First-principles data

With r²SCAN, we obtain for a neutral Mg interstitial in Cd₅Mg₃S₆Se₂ (Cm) (32-atom cell) a maximum change in position of a host atom of 1.765 Å.